Computed values

When HfSnZrTiS8 (space group P2/m) is calculated with rev-vdW-DF2 (remark: doubtful: it includes the strain energy of another functional's geometry), the Hf$_2$ZrTiS$_8$–Sn$_2$ZrTiS$_8$ mixing energy (P2/m endmembers as reference) is -5.488 meV per atom.